We ran DD-RSH-CAM on interstitial Cr in rutile MgF2 (space group P42/mnm) (remark: this charge state isn't settled) and found that its distance from the Cr atom to its nearest neighbour, F (charge -2) is 2.18 Å.